compound  system  method  remark  result
a bilayer of GaSe-type Ga2SSe (S-Ga-Ga-Se from the bottom) on GaS sliding from AbbA BaaB to AbbA CbbC stacking  sites lettered from the bottom, anions in capitals, strained to a common lattice  DFT-LDA  not checked against measurements  peak interlayer shear stress (out of AbbA BaaB stacking) 294 MPa
bilayer of PtSSe (S-Pt-Se from the bottom) on GaS sliding from AbbA BcA to AbbA CaB stacking  anion positions in capital letters, lowest plane first, strained to remove the lattice mismatch  DFT-LDA  not checked against measurements  peak interlayer shear stress (out of AbbA BcA stacking) 569 MPa
van der Waals heterobilayer of HfS₂ on GaS, antiparallel, sliding AbbA BaC → AbbA CbA  anion positions in capital letters, lowest plane first, strained to remove the lattice mismatch  rev-vdW-DF2  not checked against measurements  peak interlayer shear stress (out of AbbA CbA stacking) 411 MPa
parallel bilayer of WSi2N4 on MoSi2N4 sliding from AbBcBbA BcCaCcB to AbBcBbA CaAbAaC stacking  anion positions in capital letters, lowest plane first, strained to remove the lattice mismatch  optB86b-vdW  not checked against measurements  peak interlayer shear stress (out of AbBcBbA CaAbAaC stacking) 478 MPa
a bilayer of GaSe-type GaInS2 (S-In-Ga-S from the bottom) on SnS2 sliding from AbC AccA to AbC BaaB stacking  sites lettered from the bottom, anions in capitals, strained to a common lattice  DFT-LDA  not checked against measurements  peak shear stress between the layers when sliding away from AbC AccA stacking 402 MPa
parallel bilayer of CdI2-type ZnBr2 on SnS2 sliding from AbC AbC to AbC BcA stacking  anion positions in capital letters, lowest plane first, strained to remove the lattice mismatch  DFT-LDA  not checked against measurements  ideal interlayer shear strength for sliding from AbC AbC stacking 324 MPa
bilayer of H-MoSTe (S-Mo-Te from the bottom) sliding from AbA BcB to AbA CaC stacking  bottom-up stacking notation, uppercase anions  r2SCAN+rVV10  not checked against measurements; rough, as the gap is nearly or fully closed  peak interlayer shear stress (out of AbA BcB stacking) 569 MPa
monolayer SnS₂ on monolayer HfS₂ (parallel, AbC AbC → AbC BcA sliding)  anion positions in capital letters, lowest plane first, strained to remove the lattice mismatch  rev-vdW-DF2  not checked against measurements  ideal interlayer shear strength for sliding from AbC AbC stacking 409 MPa
parallel bilayer of WSi₂N₄ sliding from AbBcBbA BcCaCcB to AbBcBbA CaAbAaC stacking  bottom-up stacking notation, uppercase anions  rev-vdW-DF2  not checked against measurements  ideal interlayer shear strength 472 MPa
bilayer of ZrSSe (S-Zr-Se from the bottom) sliding from AbC AcB to AbC BaC stacking  bottom-up stacking notation, uppercase anions  DFT-LDA  not checked against measurements  theoretical interlayer shear strength, sliding out of AbC BaC stacking 261 MPa
a parallel bilayer of CdCl2 on HfSe2 sliding from AbC AbC to AbC BcA stacking  sites lettered from the bottom, anions in capitals, strained to a common lattice  DFT-LDA  not checked against measurements  ideal interlayer shear strength for sliding from AbC AbC stacking 332 MPa
bilayer of GaSe-type GaInS2 (S-Ga-In-S from the bottom) on HfSe2 sliding from AbC AccA to AbC BaaB stacking  anion positions in capital letters, lowest plane first, strained to remove the lattice mismatch  DFT-LDA  not checked against measurements  peak shear stress between the layers when sliding away from AbC AccA stacking 418 MPa